{"compound": "C19H11BrN2O3", "space_group": "P-1", "method": "r²SCAN + spin-orbit coupling", "hole-band spin splitting [meV]": 0.00, "linear-in-k valence-band spin-splitting parameter [eV Å]": 0.00, "spin splitting of the conduction band [meV]": 0.00, "SOC-induced spin-splitting parameter α (conduction band) [eV Å]": 0.00}
{"compound": "LiPmS2", "space_group": "R-3m", "method": "r2SCAN", "hole effective mass in the ab plane [m_0]": 2.3, "c-axis hole effective mass [m_0]": 0.44}